DFT results

[SevenNet-0 (machine-learned potential)] orthorhombic Zr2Sr3BaO8 (Amm2, #38) (remark: doubtful: the cell and its end members may not have kept one structure): energy of mixing from Sr2ZrO4 and Ba2ZrO4 in the I4/mmm structure = 8.778 meV/atom